beryllium- and silicon-codoped wurtzite AlN, with 4.17% and 4.17% of cation sites occupied, respectively, stress-free, Al₄₄Be₂Si₂N₄₈ SQS supercell, one configuration
functional: r²SCAN
longitudinal sound speed along c at open circuit: 11.21 km/s